DFT results

cubic AgAuCd$_{2}$ in #225, geometry optimized at the r²SCAN level / r2SCAN + Boltzmann transport with a constant relaxation time (remark: this method missed its lab check on Hall coefficients for a constant mean free path; the lattice has imaginary phonons at 295 K in one or more functionals) / ordinary R$_{H}$ at 295 K (low-field limit, negative if electron-like) 0.332 ×10⁻¹⁰ m³/C